Computed values

r²SCAN predicts that Pt7Ag6 (space group R-3m) has a maximum ρλ over the transport axes of 39.2 ×10⁻¹⁶ Ω m².

r²SCAN gives rhombohedral Ag2 Al1 Cs1 F6 (space group R-3) an average volume per atom of 16.3 Å³/atom.

r²SCAN+U predicts that monoclinic Co2 O10 P3 (space group C2/c) has a modulus of elasticity in shear of 24.7 GPa, an elastic modulus of 64.0 GPa, a Poisson coefficient of 0.30, a density of 2.71 g/cm3, a K of 50.0 GPa and an AU of 1.1.

r²SCAN gives tetragonal Fe2 Si1 Ti1 (space group P4/mmm) an average volume per atom of 11.3 Å³/atom.

r²SCAN+rVV10 predicts that triclinic C₉H₁₂N₂O₃ (space group P-1) has an elastic constant C11 of 31.0 GPa, an elastic constant C12 of 8.4 GPa, an elastic constant C13 of 12.1 GPa, an elastic constant C22 of 24.7 GPa, an elastic constant C23 of 12.1 GPa and an elastic constant C33 of 20.5 GPa.

r²SCAN predicts that tetragonal In5 Pd1 Sc1 (space group P4/mmm) has a Pd–In nearest-neighbor distance of 2.78 angstrom, a shortest In–In bond length of 3.04 angstrom and a Sc–In nearest-neighbor distance of 3.13 angstrom.

r²SCAN predicts that ScTi5Pd6 (space group Immm) has a Sc 3d PDOS per atom integrated over occupied states of 1.8, an occupied Sc 3d band center relative to the Fermi level of -2.56 eV, a Ti 3d PDOS per atom integrated over occupied states of 2.8, an occupied Ti 3d band center relative to the Fermi level of -1.79 eV, a Pd 4d PDOS per atom integrated over occupied states of 9.2 and an occupied Pd 4d band center relative to the Fermi level of -3.84 eV.

r²SCAN predicts that Ti2AuN (space group P63/mmc) has a mean Ti Bader volume of 9.4 Å^3, a mean Au Bader volume of 23.2 Å^3 and a mean N Bader volume of 11.4 Å^3.

r²SCAN gives hexagonal Al1 C2 Hf1 Nb2 (space group P6₃/mmc) an average volume per atom of 13.9 Å³/atom.

r²SCAN+rVV10 predicts that FrHI4 (space group P-1) has an average volume per atom of 41.0 Å³/atom.

r²SCAN predicts that tetragonal Cu1 Li1 Np2 O2 Te2 (space group P-4m2) has a Cu quadrupolar coupling magnitude of 4.20 MHz, a Cu NQR frequency ν_NQR (highest line) of 2.20 MHz, a Te-site Vzz of -12.3 ×10²¹ V/m² and an EFG asymmetry parameter η at the Te site of 0.22.

r²SCAN gives orthorhombic Au1 Ga2 Mg6 (space group Immm) an Au 5d PDOS per atom integrated over occupied states of 9.8, an occupied Au 5d band center relative to the Fermi level of -5.15 eV, a Ga 4s PDOS per atom integrated over occupied states of 1.7, an occupied Ga 4s band center relative to the Fermi level of -6.31 eV, a Ga 4p PDOS per atom integrated over occupied states of 3.8 and an occupied Ga 4p band center relative to the Fermi level of -1.87 eV.